| Compound | Functional | Remark | Result |
|---|---|---|---|
| a single Pd adatom at a close-packed step of Cu(100) | RPBE | the same calculation in r2SCAN+rVV10 missed its lab check on barriers | activation energy for adatom hopping on the upper terrace 0.643 eV; Ea for hopping along the step foot 0.324 eV; activation energy for hopping down over the step edge, starting at the upper edge 0.988 eV; step-edge (Ehrlich–Schwoebel) barrier for interlayer hopping, descent saddle minus terrace saddle 0.324 eV; step-descent barrier by exchange, from the upper step edge 0.610 eV; ΔEES for the exchange mechanism, ETS(descent) − ETS(terrace) -0.054 eV |
| single Ru adatom at a type-A step edge (square microfacet) of Os(0001) | DFT-PBEsol | the same calculation in r2SCAN+rVV10 missed its lab check on barriers | activation energy for adatom hopping on the upper terrace 0.780 eV; Ea for hopping along the step foot 1.505 eV; activation energy for hopping down over the step edge, starting at the upper edge 1.020 eV; step-edge (Ehrlich–Schwoebel) barrier for interlayer hopping, descent saddle minus terrace saddle 0.033 eV; step-descent barrier by exchange, from the upper step edge 1.192 eV; ΔEES for the exchange mechanism, ETS(descent) − ETS(terrace) 0.205 eV |
| single Fe adatom at a type-A step edge (square microfacet) of Au(111) | r2SCAN+rVV10 | this method missed its lab check on barriers; the adatom is metastable, as it's lower once it enters or rearranges the surface | activation energy for adatom hopping on the upper terrace 0.098 eV; Ea for hopping along the step foot 0.556 eV; activation energy for hopping down over the step edge, starting at the upper edge 0.475 eV; step-edge (Ehrlich–Schwoebel) barrier for interlayer hopping, descent saddle minus terrace saddle 0.328 eV; step-descent barrier by exchange, from the upper step edge 0.026 eV; ΔEES for the exchange mechanism, ETS(descent) − ETS(terrace) -0.121 eV |
| adsorbed Ni monomer at a type-B step (triangular microfacet) on Pd(111) | DFT-PBEsol | the same calculation in r2SCAN+rVV10 missed its lab check on barriers | activation energy for adatom hopping on the upper terrace 0.147 eV; Ea for hopping along the step foot 0.394 eV; activation energy for hopping down over the step edge, starting at the upper edge 0.737 eV; step-edge (Ehrlich–Schwoebel) barrier for interlayer hopping, descent saddle minus terrace saddle 0.605 eV; step-descent barrier by exchange, from the upper step edge 0.239 eV; ΔEES for the exchange mechanism, ETS(descent) − ETS(terrace) 0.107 eV |
| single W adatom at a type-A step edge (square microfacet) of Hf(0001) | DFT-PBEsol | the same calculation in r2SCAN+rVV10 missed its lab check on barriers; the adatom is metastable, as it's lower once it enters or rearranges the surface; it may sink or react before it hops | activation energy for adatom hopping on the upper terrace 0.308 eV; Ea for hopping along the step foot 0.981 eV |
| a single Au adatom at a close-packed step of Ag(100) | RPBE | the same calculation in r2SCAN+rVV10 missed its lab check on barriers | activation energy for adatom hopping on the upper terrace 0.447 eV; Ea for hopping along the step foot 0.266 eV; activation energy for hopping down over the step edge, starting at the upper edge 0.467 eV; step-edge (Ehrlich–Schwoebel) barrier for interlayer hopping, descent saddle minus terrace saddle 0.066 eV; step-descent barrier by exchange, from the upper step edge 0.468 eV; ΔEES for the exchange mechanism, ETS(descent) − ETS(terrace) 0.066 eV |
| single Mn adatom at a densely packed step edge of V(110) | RPBE | the same calculation in r2SCAN+rVV10 missed its lab check on barriers; functionals disagree on its spin | activation energy for adatom hopping on the upper terrace 0.165 eV; Ea for hopping along the step foot 0.214 eV; activation energy for hopping down over the step edge, starting at the upper edge 0.527 eV; step-edge (Ehrlich–Schwoebel) barrier for interlayer hopping, descent saddle minus terrace saddle 0.868 eV; step-descent barrier by exchange, from the upper step edge 0.053 eV; ΔEES for the exchange mechanism, ETS(descent) − ETS(terrace) 0.394 eV |
| single Mo adatom at a type-A step edge (square microfacet) of Al(111) | r2SCAN+rVV10 | this method missed its lab check on barriers; the adatom is metastable, as it's lower once it enters or rearranges the surface | activation energy for adatom hopping on the upper terrace 0.129 eV; Ea for hopping along the step foot 0.634 eV; activation energy for hopping down over the step edge, starting at the upper edge 0.792 eV; step-edge (Ehrlich–Schwoebel) barrier for interlayer hopping, descent saddle minus terrace saddle 0.523 eV; ΔEES for the exchange mechanism, ETS(descent) − ETS(terrace) -0.270 eV |